DFT results

According to CCSD(T)//ωB97X-D3(BJ), the electron-induced dipolar dissociation of gaseous GaHFCl into F⁻ and GaHCl⁺ (remark: not checked against measurements) has a thermodynamic threshold energy at 0 K of 9.71 eV. According to PBE0-D3(BJ)//ωB97X-D3(BJ), the gas-phase ion-pair formation e⁻ + RuMeF3 → RuF3⁻ + CH3⁺ + e⁻ (remark: not checked against measurements; a ground state's spin is unsure) has a thermodynamic threshold energy at 0 K of 9.25 eV.